Task: estimate the HSE06 hybrid DFT result for a (100)-oriented FeCo5Ni2 surface in I4/mmm (5.2-Å-thick slab).
Answer: calculated band-gap energy 0.00 eV

Q: What does HSE06 hybrid DFT give for a neutral Pd vacancy (11-fold site) in Pd5SnGe in P4/mmm (28-atom cell)?
A: The DOS near EF (about ±0.4 eV) is 0.192 states/eV per atom.

Task: estimate the BEEF-vdW result for a (100)-oriented Mg3MnO4 surface in I4/mmm (4.3-Å-thick slab) (remark: not the ground state).
Answer: electron affinity χ 2.62 eV

Q: What does BLYP give for a Pb_Al center in TiAuAl in F-43m (site fraction 1/8) (remark: doubtful: it includes the strain energy of another functional's geometry)?
A: The energy of substitution is 2.05 eV.

Task: estimate the r2SCAN+D3(BJ) result for a Br_Se center (site 2 of 3) in ordered InSe0.5S0.5 in P3m1 (site fraction 1/9).
Answer: calculated widest band gap in the vicinity of the Fermi level 0.995 eV and calculated E_gap (HOMO-LUMO) 0.000 eV

Task: estimate the DFT (PBEsol) result for HgZn2S3 in P21 (remark: doubtful: it relaxed to a cell whose proportions differ from the given one's by over 8%).
Answer: me* 0.12 m0

Task: estimate the DFT (PBEsol) result for Sc3AsS2 in C2/m.
Answer: incompressibility 102 GPa

Q: What does HISS give for a (11-20)-oriented Au2CuSn3 surface in P6322 (7.4-Å-thick slab) (remark: doubtful: it includes the strain energy of another functional's geometry)?
A: The specific surface energy is 0.74 J m-2.

Task: estimate the HSE12s result for a (010)-oriented Cu2InSe2S surface in Cc (17.6-Å-thick slab).
Answer: DOS near EF (about ±0.2 eV) 0.445 states/eV per atom

Task: estimate the HSE06 hybrid DFT result for a Bi_W center in wolframite-type MgWO4 (site fraction 1/8).
Answer: calculated widest band gap in the vicinity of the Fermi level 3.003 eV, calculated E_gap (HOMO-LUMO) 0.360 eV, cell spin magnetic moment 1 μ_B and maximum local spin moment 0.410 μ_B
Measurements on undoped MgWO4 (wolframite, P2/c) find a band gap of 4.06 eV (direct, optical absorption).

Task: estimate the r2SCAN meta-GGA result for K4LiCuAsSb in Cm.
Answer: Debye temperature ΘD from the average sound velocity 193.8 K

Q: What does HSE12s give for the (010) surface of PbCd2SeTe2 in Cm (4.5 Å film)?
A: The electron affinity χ is 3.23 eV.